When orthorhombic CrSnAgSe₃ (Cmcm) is calculated with PET-OMat-S (machine-learned potential), the bulk modulus K is 42 GPa.